Within GGA-PBEsol, Cu2F7Zn2 (C2/m, no. 12) is found to have a lowest ω_opt(Γ) (< 0 if imaginary) of 20.46 cm^-1. Within LDA, AgS3SnTl (Cmcm, no. 63) (under biaxial strain of +1.6% in the (001) plane) is found to have a calculated direct gap Eg,dir of 0.428 eV. Within HSE06, FeIrTa2V4 (Pm, no. 6) (uniaxial [010] strain of +1%) is found to have a calculated energy gap of 0.00 eV. Ni3Pt4Sn (I4/mmm, no. 139) (ferromagnetic) was studied in HSE06, where its total magnetic moment per atom equals 0.52 μB per atom. Pb4SSe2Te (I-42m, no. 121) was studied in GGA-PBEsol (remark: doubtful), where its orientationally averaged effective hole mass (harmonic average) equals 0.533 m_e. GaInMo2O8 (Imm2, no. 44) (under an applied pressure of 7.5 GPa) was studied in HSE06, where its highest spin moment of any atom equals 1.049 Bohr magnetons. Hg2Cd2S2TeSe (Cm) (Cm order) was studied in N12 (remark: doubtful: it includes the strain energy of another functional's geometry), where its ΔEf equals -0.29 eV/atom. Within HSE06, CSe2 (Pa-3, no. 205) (under an applied pressure of 6 GPa) is found to have a calculated direct gap Eg,dir of 2.483 eV and an orientationally averaged effective hole mass (harmonic average) of 0.593 m_e. CNb10Si6 (P-31m, no. 162) was studied in vdW-DF-cx (remark: doubtful: it includes the strain energy of another functional's geometry), where its ΔEf equals -0.74 eV/atom. Al2CoCu (Cmme, no. 67) was studied in HSEsol+SOC, where its mean atomic volume equals 11.9 Å³/atom. Within PET-OMat-S (machine-learned potential), YInTi2O7 (Imma) is found to have a compression modulus of 180 GPa. C54 Al2Ru (uniaxial [010] strain of +2.4%) was studied in HSE06, where its calculated direct gap Eg,dir equals 1.717 eV, its strain energy Es equals 7.318 meV atom⁻¹ and its longitudinal stress in uniaxial tension (+) or compression (−) equals 6.979 GPa. Within evGW0@r2SCAN, C3Ge4Si (Pmm2, no. 25) (under an applied pressure of 2 GPa) is found to have a calculated energy gap of 0.35 eV. Ag2FeCuP2O8 (P-4) was studied in r2SCAN+rVV10, where its calculated energy gap equals 0.00 eV. Within GGA-PBEsol, LuRh2ScTe2 (P-4m2, no. 115) (remark: without LO-TO splitting) is found to have an ω_max(Γ) of 231 cm^-1. Cl6Cu2Mg (C2/m, no. 12) was studied in r2SCAN+rVV10 (remark: doubtful: the gap is so narrow that the bands may be inverted), where its conduction-band effective mass equals 2.45 m_e.